Simulation summary

juangodoyite Na<sub>2</sub>Cu(CO<sub>3</sub>)<sub>2</sub> by r2SCAN+U => Cu quadrupolar coupling constant C<sub>Q</sub> (absolute value) 45.8 MHz, max. NQR freq. (Cu) 23.0 MHz, electric field gradient V<sub>zz</sub> at C 3.07 ×10²¹ V/m², asymmetry parameter of the electric field gradient at C 0.28
NaCuGaF<sub>6</sub> (C2/c) by r2SCAN+U => saturation magnetic polarisation J<sub>s</sub> 0.10 T
Pd9CuAl2 (P4/mmm) by DFT (r2SCAN) => 4d orbital population per Pd atom (occupied states) 9.3, barycentre of the filled part of the Pd 4d band referenced to the Fermi energy -2.82 eV, 3d orbital population per Cu atom (occupied states) 9.7, barycentre of the filled part of the Cu 3d band referenced to the Fermi energy -2.25 eV, 3p orbital population per Al atom (occupied states) 1.9, barycentre of the filled part of the Al 3p band referenced to the Fermi energy -3.97 eV
TlFe2AuCl8 (P-1) by r2SCAN+U+rVV10 => mean energy of the filled gold 5d states measured from the valence band edge -1.30 eV, 3p orbital population per Cl atom (occupied states) 5.5, mean energy of the filled chlorine 3p states measured from the valence band edge -2.19 eV
RbBeCl<sub>3</sub> (C2/m) by r2SCAN+rVV10 => 4p orbital population per Rb atom (occupied states) 6.0, mean energy of the filled rubidium 4p states measured from the valence band edge -8.31 eV, 3p orbital population per Cl atom (occupied states) 5.5, mean energy of the filled chlorine 3p states measured from the valence band edge -1.29 eV
Sr<sub>2</sub>Cu<sub>6</sub>Al<sub>3</sub> (R-3c) by DFT (r2SCAN) => 450 nm reflectance 49 %, 550 nm reflectance 63 %, 633 nm reflectance 64 %, 650 nm reflectance 64 %
Li2Ti2NiPdGa2 (P-4m2) by DFT (r2SCAN) => electric field gradient V<sub>zz</sub> at Ti -0.172 ×10²¹ V/m², asymmetry parameter of the electric field gradient at Ti 0.47, Ti quadrupolar coupling constant C<sub>Q</sub> (absolute value) 1.03 MHz, max. NQR freq. (Ti) 0.215 MHz, electric field gradient V<sub>zz</sub> at Ni -0.141 ×10²¹ V/m², asymmetry parameter of the electric field gradient at Ni 0.00
Ca<sub>2</sub>AsI (R-3m) by hybrid DFT (HSE06) => theoretical direct band gap 2.56 eV, theoretical E<sub>g</sub>^SOC 2.08 eV, theoretical direct gap E<sub>g</sub>,dir with spin-orbit coupling included 2.53 eV
Tl<sub>3</sub>PaPu<sub>2</sub>Te<sub>6</sub> (C2/m) by hybrid DFT (HSE06) => theoretical direct band gap 0.70 eV
ScCuIn<sub>2</sub> (Cmcm) by DFT (r2SCAN) => stiffness coefficient c<sub>44</sub> 41.9 GPa, stiffness coefficient c<sub>55</sub> 71.3 GPa, stiffness coefficient c<sub>66</sub> 29.8 GPa
Pd5SiSb (P4/mmm) by DFT (r2SCAN) => bulk modulus K 168 GPa
La<sub>2</sub>TiPt<sub>4</sub>Si<sub>3</sub> (P-4m2) by DFT (r2SCAN) => mean ε2 over 800–2500 nm (interband only, no Drude term) 30
Y<sub>2</sub>Sc<sub>5</sub>Ni<sub>2</sub> (Cmce) by DFT (r2SCAN) => cell volume per atom 22.9 Å³/atom
VSb(PO<sub>4</sub>)<sub>2</sub> (P2<sub>1</sub>/m) by r2SCAN+U shifted to the HSE06 gap => refractive index at 589 nm nearly parallel to a* 1.78, 589 nm refractive index for polarization 5° off the c-axis 1.83, refractive index at 589 nm for light polarized along b 1.90
Rb<sub>3</sub>Sr(BO<sub>3</sub>)<sub>2</sub> (P-3m1) by DFT (r2SCAN) => PDOS(E<sub>F</sub>) of strontium 4d orbitals per eV per atom of Sr 0.10, PDOS(E<sub>F</sub>) of boron 2p orbitals per eV per atom of B 0.002, PDOS(E<sub>F</sub>) of oxygen 2p orbitals per eV per atom of O 0.88
BaYPdTe3 (Cmcm) by r2SCAN+rVV10 => mean Bader atomic volume of barium 27.6 Å³, mean Bader atomic volume of yttrium 16.0 Å³, mean Bader atomic volume of palladium 22.5 Å³, mean Bader atomic volume of tellurium 39.3 Å³